Simulation summary

Within r2SCAN, a neutral Ca vacancy in CaAg5 in F-43m (24-atom cell) (remark: doubtful) is found to have a density of states within about 0.4 eV of the Fermi level of 0.294 states/eV per atom. Within r2SCAN, SrAuSbTe3 in P21/m is found to have a theoretical smallest direct gap of 0.604 eV. Lanthanum substituting for barium (LaBa) in MgZn2-type Mg2Ba (substituted fraction x = 1/12) was studied in optB88-vdW, where its density of states within about 0.4 eV of the Fermi level equals 0.868 states/eV per atom. BaSnNb2O8 in C2/m was studied in PBEsol, where its energy of formation equals -2.51 eV per atom. The (001) facet of cubic Al5S8 in F-43m, #216 (9.8 Å thick layer) was studied in SevenNet-0 (machine-learned potential), where its surface energy equals 0.05 J/m². tetragonal W4Ta3 in I4/mmm, #139 was studied in r2SCAN, where its lattice constant a equals 3.205 Å, its lattice constant c equals 22.74 Å, its density equals 18.18 g/cm³, its mean distance to the nearest neighbour equals 2.764 Å and its shortest distance between two atoms equals 2.737 Å. Within r2SCANh, the neutral oxygen vacancy (VO) in hexagonal LaH3O3 in P63/m, #176 (28 atoms per supercell) is found to have a theoretical widest gap near the Fermi level of 4.718 eV and a theoretical gap between filled and empty levels of 4.718 eV. hexagonal CoTi3Zr3S2 in P-62m, #189 was studied in PBEsol, where its energy of formation equals -0.96 eV per atom. orthorhombic ordered Rb2Al2.5In0.5 in Imm2, #44 was studied in PBEsol, where its density of states within about 0.4 eV of the Fermi level equals 0.174 states/eV per atom. A neutral Mo interstitial in K2MoO3S in C2/m (28-atom cell) was studied in r2SCAN (remark: doubtful: two programs disagree under PBEsol), where its largest spin moment on one atom equals 1.201 μB. monoclinic Zn8HgCdSe6Te4 in C2, #5 was studied in r2SCAN, where its mean electron mass equals 0.10 electron masses. Within WC, the (100) surface of Ba2CrO3F in P4/nmm (9.8 Å film) (remark: doubtful: it includes the strain energy of another functional's geometry) is found to have a surface energy of 0.98 J/m².